RPBE at r²SCAN's lattice run on c-BN, Mg atom occupying a B lattice site adjacent to a C atom occupying a N lattice site, charge -1, C3v symmetry, atom: the defect's C, with 3 B and 1 Mg as neighbours finished: Einstein wavenumber ν̃_E in the stiffest direction with the remaining atoms held fixed = 999 1/cm
PBEsol at r²SCAN's lattice run on periclase (MgO), Sc atom occupying a Mg lattice site adjacent to a B atom occupying a Mg lattice site, Cs-symmetric defect, net charge +1 finished: average B–O bond length over 3 bonds to the defect B = 1.530 Å
TASK on r²SCAN geometries run on cubic SrTiO3 (Pm-3m) with H on 1.23% of the O sites (6.2×10²⁰ cm⁻³), periodic array of neutral dopants, at the undoped r2SCAN lattice, no spin-orbit coupling (remark: the same calculation in HSE06 missed its lab check) finished: Drude effective mass of the dopant-free host with as many conduction electrons, modelled with rigid bands = 0.748 m_0, unscreened Drude plasma frequency of the pure host with equivalent rigid-band electron doping = 1.07 eV
r²SCAN on r²SCAN+rVV10 geometries run on clean c-TaN(100) with a distorted structure, surface N atom (bonded to 4 Ta, and to Si of the adsorbate; 0.2 Å above the adsorbate-free surface's top heavy atom) beside intact adsorbed trisilylamine, adsorbed at an areal density of 0.65/nm² (remark: the thin slab distorts; the surface is metastable, as it has a lower form; at best metastable, as a reacted form is lower; a bond of the surface opens) finished: Bader effective charge of nitrogen in the ground state = -1.85 e, final-state Bader charge of N, including the core-hole charge = -1.54 e
r²SCAN run on a-InGaO (In:Ga = 1:2), O atom (bonded to 3 Ga; 3.95 Å from the defect) at interstitial H (charge +1; as a hydroxyl; nearest metals Ga at 2.4 Å, In at 2.6 Å, In at 2.7 Å, In at 3.0 Å and Ga at 3.1 Å) (remark: not checked against measurements; a learned potential made the glass; without the cell's charged background, about 0.2 eV higher per unit of positive charge; with the core hole its sign may differ) finished: O 1s binding energy shift in the initial-state approximation, relative to the O mean in the pristine film = 0.48 eV, O 1s binding energy shift in the initial-state approximation, relative to the same atom without the defect = 0.08 eV
PBEsol on HSE06 geometries run on 4H-SiC, Ti atom occupying a Si lattice site adjacent to an O atom occupying a C lattice site, 4H polytype, charge -1, spin 1/2, on the hexagonal site of C and the quasi-cubic site of Si, about Cs symmetry, nucleus: O with 2 Si at 1.68 Å and 1 Ti at 2.04 Å, part of the defect, 2.04 Å from the atom with the most spin (remark: the sign means little, as η is near 1) finished: eQV_zz/h at the ¹⁷O nucleus = 5.96 MHz
r²SCAN on HSE06 geometries run on baddeleyite (ZrO2), Ta atom occupying a Zr lattice site adjacent to a La atom occupying a Zr lattice site, charge +1, spin 1/2, about C1 symmetry, nucleus: Zr with 7 O at 2.01 to 2.38 Å, 2.22 Å from the atom with the most spin (remark: hardly checked against measurements for such a metal; a lower, rearranged state exists; the isotropic part is numerically unsure by about 3 MHz; the isotropic part lacks core polarization; in a test radical the isotropic part was over 25% off the all-electron value) finished: ⁹¹Zr isotropic hyperfine coupling constant = 3.34 MHz
PBEsol on HSE06 geometries run on beta-Si3N4 (space group #176), Mg atom occupying a Si lattice site adjacent to a B atom occupying a Si lattice site, charge 0, spin 1/2, about C1 symmetry, nucleus: Si with 4 N at 1.63 to 2.03 Å, 2.74 Å from the atom with the most spin (remark: the isotropic part lacks core polarization) finished: A_iso(²⁹Si) = -18.5 MHz, anisotropic ²⁹Si hyperfine constant b (A∥ = a + 2b) = -5.13 MHz
B3LYP-D4/C-PCM run on second transition state in the aqueous cleavage of the Si-N bond of Si(OH)F2-NHSiH3 (a cluster model of silicon nitride) by two HF, 3 further explicit waters, etchant at 1 mol/L, its parts already together, associative path; at this point: H transfer finished: r(Si–N_leaving) = 1.797 Å, unsigned wavenumber of the imaginary mode = 465 1/cm
LAK on r²SCAN geometries run on amorphous In-Ga-Zn oxide (In:Ga:Zn = 1:3:6), H atom (neighbours Ga at 1.67 Å (which has 3 O), Ga at 1.68 Å (3 O); nearest O at 2.65 and 2.77 Å) at an O vacancy holding two H (charge 0; as two H on metals; the missing O was bonded to 2 Ga and 1 Zn; nearest metals Ga at 1.8 Å, Ga at 1.9 Å, Zn at 2.5 Å, Ga at 2.6 Å and Zn at 3.2 Å) (remark: such values missed their lab check, which had only other elements; a learned potential made the glass) finished: ²H C_Q = 0.088 MHz, η_Q = 0.26
optB88-vdW//rev-vdW-DF2 run on SiH3N(CH3)2 adsorbed on Si-terminated IrSi(011) (axes b < a < c) precovered with 2.5 CH2CHCH2 per nm², lateral cell area: 1.57 nm² (remark: the same calculation in rev-vdW-DF2 missed its lab check on clean surfaces; the layer rearranges into a higher form than its reference, and a lower one may exist; it may split as it lands) finished: adsorption energy, with more negative values meaning stronger binding = -0.48 eV
DD-PBE0 on HSE06 geometries run on wurtzite AlN (space group #186), Zn atom occupying an Al lattice site adjacent to a Zn atom occupying an Al lattice site, charge +1, spin 3/2, about Cs symmetry, nucleus: Al with 4 N at 1.87 to 1.91 Å, 1.91 Å from the atom with the most spin, mean of 2 alike, the lower in isotropic coupling's size of 2 such (remark: the isotropic part lacks core polarization) finished: isotropic ²⁷Al HFCC = -7.56 MHz, axial part b of the aluminum-27 hyperfine interaction (A∥ = A_iso + 2b) = 0.35 MHz
r²SCAN+rVV10 + harmonic transition-state theory on rescaled rev-vdW-DF2 geometries and vibrations run on inward migration of atomic sulfur at the (100) surface of rhodium, 1.7 S nm⁻², incorporation from the most stable surface site into the most stable subsurface site (2.15–4.3 Å deep) (remark: not checked against measurements; the saddle leads to a state with a displaced host atom) finished: log₁₀(k/s⁻¹) at 200 °C = -41.0, log₁₀(k/s⁻¹) at 300 °C = -31.6, log₁₀(k/s⁻¹) at 400 °C = -25.0
DD-PBE0 on HSE06 geometries run on B4 ZnO, Mg atom occupying a Zn lattice site adjacent to a Cu atom occupying a Zn lattice site, charge +1, spin 1, about C1 symmetry, nucleus: Cu with 4 O at 1.89 to 1.90 Å, part of the defect and with the most spin (remark: transition-metal guests' couplings missed their lab check; the orbital term is left out, and may be large) finished: anisotropic part (A∥ − A_iso)/2 of the ⁶³Cu hyperfine interaction = 42.0 MHz
rev-vdW-DF2 run on bare GeO2(110) in the rutile structure, ordered monolayer of the thiol C4H10S (R-SH → RS* + H*, R = butyl, H* on a surface anion), 4.2 molecules/nm², 3 per cell (remark: sensitive to the slab's thickness; not every molecule is bonded to the surface; protons moved, so the layer isn't quite the equation's product) finished: number of gauche dihedrals in the tail chains = 0 per cell, number of adsorbate–surface bonds averaged over the molecules = 0.67 per molecule, average S(molecule)–Ge(surface) bond distance = 2.29 Å
RPBE run on a 5-atom W cluster on bare NiAl(110), unreacted with the surface (remark: the same calculation in r2SCAN+rVV10 missed its lab check; rests on an intact structure that is metastable against reacting with the surface) finished: heaped or upright form energy, taken relative to the flat-lying form = -0.56 eV
r²SCAN+rVV10 run on Sc2O3 (bixbyite), (111) surface, no adsorbates, top Sc atom (originally bonded to 5 O) carrying 2 CH3COO (the surface has 2 H on its O atoms), A = 1.67 nm² per surface cell (remark: a state may be metastable) finished: Bader partial charge on the scandium atom = 2.10 e, total Bader charge on the ligands = -1.61 e, outward relaxation of the Sc atom = 0.10 Å, shortest Sc-surface bond distance, d_min = 2.04 Å, N_b(Sc–surface), remaining = 4
HSE06 on r²SCAN geometries run on Ge-substituted BP (F-43m, P-site dopant fraction 3.12%, dopant concentration 1.3×10²¹ cm⁻³), periodic dopants in charge state q = 0, undoped lattice parameters from r2SCAN, w/o SOC (remark: this method missed its lab check) finished: theoretical shift in band-gap energy when the undoped host is given as many holes, balanced by a uniform negative background charge = -0.018 eV, conductivity effective mass of the undoped host with an equal hole concentration in jellium = 0.411 m_0, unscreened plasma energy E_p of the host crystal with the same hole density compensated by jellium instead of dopant ions = 2.12 eV
r²SCAN+rVV10 run on orthorhombic Sb2S3, Hf atom occupying a Sb lattice site, 4c Wyckoff site, 5 S neighbors, mean distance 2.70 Å finished: Bader charge on Hf for defect charge state q = +1 = 2.24 e, Bader charge on Hf for defect charge state q = -1 = 2.22 e
r²SCAN run on β-Ga2O3, S atom occupying an O lattice site adjacent to a Li atom occupying a Ga lattice site, q = 0, sites: Ga (4 O at 1.84–1.87 Å) and O (3 Ga at 1.84–1.94 Å) finished: mean QTAIM charge q(O) of 2 atoms 3.3 Å from the centre of the defect = -1.31 e, atoms-in-molecules (AIM) charge of one gallium atom 3.4 Å from the defect's center = 1.88 e, atoms-in-molecules (AIM) charge of one oxygen atom 3.4 Å from the defect's center = -1.31 e, atoms-in-molecules (AIM) charge of one oxygen atom 3.5 Å from the defect's center = -1.31 e, mean QTAIM charge q(Ga) of 2 atoms 3.5 Å from the centre of the defect = 1.97 e, atoms-in-molecules (AIM) charge of one oxygen atom 3.6 Å from the defect's center = -1.30 e
HSE run on alpha-Al2O3 (space group R-3c), Mg on Al's site next to N on O's site, charge -1, spin 1/2, about C1 symmetry, nucleus: O with 4 Al at 1.85 to 1.97 Å, 2.66 Å from the atom with the most spin finished: isotropic ¹⁷O HFCC = -11.9 MHz, electron–nuclear dipolar coupling constant T for ¹⁷O (A∥ = A_iso + 2T) = -4.66 MHz, eQV_zz/h at the ¹⁷O nucleus = 2.31 MHz, quadrupolar asymmetry parameter η_Q = 0.41, Voronoi spin population of the atom = 0.026 electrons, s-orbital spin population in the atom's PAW sphere = 0.002 electrons
r²SCAN run on MoN (space group #62), Os diffusing interstitially, b < c < a (remark: not checked against measurements; the perfect host can distort, which makes this less sure) finished: diffusion barrier along [010] = 2.95 eV, migration energy in the (100) plane = 3.16 eV, 3D migration barrier = 3.23 eV, dissolution energy of Os at the rate-limiting saddle point (reference: bulk osmium) = 11.35 eV
r²SCAN+rVV10 with HSE06 band edges run on rhombohedral Bi2Se3 (space group #166), vanadium atom occupying a Bi lattice site (remark: spin-orbit coupling matters here, and is left out; less sure for a partly filled d or f shell; this method missed its lab check) finished: acceptor level (0/-) above E_v = 0.62 eV, acceptor level (0/-) below E_c = 0.19 eV
harmonic transition-state theory on rev-vdW-DF2 run on breakup of surface-bound SiBrI into an adsorbed SiBr fragment and one iodine adatom on the scandium/silicon-terminated (010) face of ScSi (c the shortest axis, b the longest) (remark: this method missed its lab check on barriers; no saddle was found on the path; further bonds break past the saddle) finished: log10(k_f/s⁻¹) at 200 °C = 11.4, log10(k_f/s⁻¹) at 300 °C = 11.8, log10(k_f/s⁻¹) at 400 °C = 12.1
PBEsol on HSE06 geometries run on zinc-blende GaAs, Se atom occupying an As lattice site adjacent to a N atom occupying an As lattice site, charge 0, spin 1/2, about Cs symmetry, nucleus: Ga with 4 As at 2.45 to 2.47 Å, 4.31 Å from the atom with the most spin, mean of 2 alike (remark: this charge is never the stable one; the cell is far too small for this state) finished: Voronoi spin population of the atom = 0.020 electrons
rev-vdW-DF2//r²SCAN+rVV10 run on MgF2(110), reaction Mg* + 2 F* + THF(g) → Mg vacancy + MgF2(THF)(g) at a top Mg atom (originally bonded to 5 F), 1.58 nm² cell (remark: not checked against measurements) finished: overall ΔE per removed atom = 4.23 eV
G0W0@ωB97X-D3(BJ)//ωB97X-D3(BJ) run on gaseous SiI(NMe2)2, name: bis(dimethylamido)iodosilicon (remark: not checked against measurements) finished: binding energy of occupied level 7, counted from the highest, with levels of like energy grouped = 10.4 eV, binding energy of occupied level 8, counted from the highest, with levels of like energy grouped = 11.4 eV, binding energy of occupied level 9, counted from the highest, with levels of like energy grouped = 11.8 eV, binding energy of occupied level 10, counted from the highest, with levels of like energy grouped = 12.6 eV, binding energy of occupied level 11, counted from the highest, with levels of like energy grouped = 13.3 eV, binding energy of occupied level 12, counted from the highest, with levels of like energy grouped = 14.1 eV
PBEsol on HSE06 geometries run on antiferrodistortive SrTiO3, Mn atom occupying a Ti lattice site, q = 0, S = 3/2, approximately C1 symmetry (remark: some of the distortion may be the host's own; its structure isn't quite that of the measured centre) finished: spin population summed over all Mn atoms = 2.58 electrons, spin population summed over all O atoms = 0.34 electrons, spin population summed over all Sr atoms = 0.02 electrons, spin population summed over all Ti atoms = 0.05 electrons
rev-vdW-DF2 run on the reaction CO* → C* + O* on Mo(110) precovered with 6.2 I per nm², 1.12 nm² cell (remark: the barrier may be too high, as the path starts above the reactants' lowest state) finished: r(C···O) of the scissile bond in the transition structure = 1.79 Å, rigid-slab imaginary frequency at the first-order saddle point, given as a positive number = 468 1/cm, Q_ads^TS (Bader, net) = -1.83 e, zero-point vibrational energy correction to the forward reaction barrier = -0.05 eV
DD-r²SCAN run on HfO2 (space group #29), Sc atom occupying a Hf lattice site, total spin moment of 1 μB in the 0 charge state and 0 μB in the -1 charge state (remark: the same atoms are lower as another defect) finished: acceptor level (0/-) above E_v = 1.17 eV, acceptor level (0/-) below E_c = 5.70 eV
RPBE on r²SCAN geometries run on WN (space group #221), interstitial Mg atom (remark: not checked against measurements) finished: E_sol(Mg) vs. bulk Mg = -0.79 eV
HSE06 on r²SCAN geometries run on amorphous In-Zn oxide (In:Zn = 1:5), O atom (bonded to 1 In and 3 Zn; 2.56 Å from the defect) at interstitial H (charge -1; as H on metal; nearest metals Zn at 1.7 Å, Zn at 1.7 Å, Zn at 2.6 Å, In at 2.6 Å and In at 3.3 Å) (remark: such values missed their lab check; a learned potential made the glass; usually not the lowest form at this charge; the sign means little, as η is near 1) finished: ¹⁷O quadrupolar coupling constant C_Q = -4.05 MHz